Crystal	System	Method	Remark	Length of the Si–F bond [Å]	Si–Si bond length [Å]	Silicon–oxygen bond distance to the adsorbate [Å]
F-terminated Si(100)-(2×1) (one F per dimer atom)	surface Si atom (bonded to F and 2 Si, and to O of the adsorbate; 1.4 Å below the adsorbate-free surface's top heavy atom) beside reacted CO2 (inserted into a surface Si-Si bond), coverage 0.85 × 10¹⁴ cm⁻²	r²SCAN+rVV10	other products may be lower	1.60	2.35	1.65